DFT results

- AlN(10$\bar{1}$0)-supported Ru_5 cluster (bare support), energetically preferred 3D or upright adsorption geometry: r2SCAN+rVV10 smallest Ru-Ru separation within the cluster 2.24 Å, shortest interatomic distance to N in the surface 2.23 Å, cluster net charge from Bader analysis -0.48 e, cluster-projected net spin moment, Hirshfeld scheme 1.9 μB, adhesion energy relative to the free cluster frozen in its supported geometry (positive = bound) 8.51 eV
- a 4-atom Ru cluster on Pt(111), lowest heaped or upright form: r2SCAN+rVV10 (remark: the program warned about an electronic state) smallest Ru-Ru separation within the cluster 2.26 Å, shortest interatomic distance to Pt in the surface 2.51 Å, cluster net charge from Bader analysis 0.99 e, cluster-projected net spin moment, Hirshfeld scheme 3.2 μB, adhesion energy relative to the free cluster frozen in its supported geometry (positive = bound) 9.85 eV
- Ru ad-cluster of 5 atoms on W(110), most stable isomer lying flat on the surface: r2SCAN+rVV10 smallest Ru-Ru separation within the cluster 2.84 Å, shortest interatomic distance to W in the surface 2.38 Å, cluster net charge from Bader analysis -2.88 e, cluster-projected net spin moment, Hirshfeld scheme 0.0 μB, adhesion energy relative to the free cluster frozen in its supported geometry (positive = bound) 27.68 eV
- Ru_3/ML-WS$_2$ (ML = monolayer), energetically preferred 3D or upright adsorption geometry: r2SCAN+rVV10 smallest Ru-Ru separation within the cluster 2.41 Å, shortest interatomic distance to S in the surface 2.15 Å, cluster net charge from Bader analysis 0.58 e, cluster-projected net spin moment, Hirshfeld scheme 3.5 μB, adhesion energy relative to the free cluster frozen in its supported geometry (positive = bound) 3.71 eV
- Ru ad-cluster of 4 atoms on Mo(110), most stable isomer lying flat on the surface: r2SCAN+rVV10 smallest Ru-Ru separation within the cluster 2.83 Å, shortest interatomic distance to Mo in the surface 2.35 Å, cluster net charge from Bader analysis -2.18 e, cluster-projected net spin moment, Hirshfeld scheme 0.0 μB, adhesion energy relative to the free cluster frozen in its supported geometry (positive = bound) 20.80 eV
- cluster of 4 Ru atoms on a single layer of 1T-PtSe$_2$, most stable isomer lying flat on the surface: r2SCAN+rVV10 smallest Ru-Ru separation within the cluster 2.33 Å, shortest interatomic distance to Se in the surface 2.31 Å, cluster net charge from Bader analysis 0.72 e, cluster-projected net spin moment, Hirshfeld scheme 4.0 μB, adhesion energy relative to the free cluster frozen in its supported geometry (positive = bound) 4.82 eV
- MgO(100)-supported Ru_6 cluster (bare support), energetically preferred 3D or upright adsorption geometry: r2SCAN+rVV10 smallest Ru-Ru separation within the cluster 2.29 Å, shortest interatomic distance to O in the surface 2.19 Å, cluster net charge from Bader analysis -0.48 e, cluster-projected net spin moment, Hirshfeld scheme 3.5 μB, adhesion energy relative to the free cluster frozen in its supported geometry (positive = bound) 5.10 eV
- RuO$_2$(110)-supported Ru_3 cluster (bare support), energetically preferred 3D or upright adsorption geometry: DFT-PBEsol (remark: the slab's magnetism may be an artefact; the heaped form may be barely stable, or a saddle) smallest Ru-Ru separation within the cluster 2.21 Å, shortest interatomic distance to O in the surface 1.91 Å, cluster net charge from Bader analysis 1.32 e, cluster-projected net spin moment, Hirshfeld scheme 0.5 μB, adhesion energy relative to the free cluster frozen in its supported geometry (positive = bound) 8.10 eV
- 3-atom Ru nanocluster on the clean (10$\bar{1}$0) face of wurtzite-type ZnO, most stable isomer lying flat on the surface: r2SCAN+rVV10 (remark: the flat form isn't level) smallest Ru-Ru separation within the cluster 2.31 Å, shortest interatomic distance to O in the surface 2.10 Å, cluster net charge from Bader analysis 0.48 e, cluster-projected net spin moment, Hirshfeld scheme 5.9 μB, adhesion energy relative to the free cluster frozen in its supported geometry (positive = bound) 4.91 eV
- a 3-atom Ru cluster on bare RuAl(110), lowest heaped or upright form: DFT-PBEsol smallest Ru-Ru separation within the cluster 2.27 Å, shortest interatomic distance to Al in the surface 2.41 Å, cluster net charge from Bader analysis -0.68 e, cluster-projected net spin moment, Hirshfeld scheme 1.1 μB, adhesion energy relative to the free cluster frozen in its supported geometry (positive = bound) 8.85 eV
- supported Ru_3 cluster on bare m-HfO$_2$($\bar{1}$11), energetically preferred 3D or upright adsorption geometry: r2SCAN+rVV10 smallest Ru-Ru separation within the cluster 2.34 Å, shortest interatomic distance to O in the surface 2.14 Å, cluster net charge from Bader analysis 0.20 e, cluster-projected net spin moment, Hirshfeld scheme 5.8 μB, adhesion energy relative to the free cluster frozen in its supported geometry (positive = bound) 4.66 eV
- 2-atom Ru cluster on TiN(111), with a full layer of O in the places of the next N, and H on one O in three, energetically preferred 3D or upright adsorption geometry: r2SCAN+rVV10 (remark: an idealized termination) smallest Ru-Ru separation within the cluster 2.10 Å, shortest interatomic distance to O in the surface 2.06 Å, cluster net charge from Bader analysis 0.31 e, cluster-projected net spin moment, Hirshfeld scheme 2.1 μB, adhesion energy relative to the free cluster frozen in its supported geometry (positive = bound) 1.88 eV